Simulation summary

Au4Co4Ti5Hf3 (Cm) | vdW-DF | electronic DOS in a window of about ±0.4 eV centered on the Fermi energy 0.806 states/eV per atom